formula; symmetry; experiment; theory; calculated electronic band gap [eV]
BaSrTi2O6; Fm-3m, cubic; Ba0.5Sr0.5TiO3 (alloy, Pm-3m): optical gap 3.2 eV (film, spin-coated at 8000 rpm on Si, annealed at 850 C, Tauc plot from reflectance); PBE; 1.86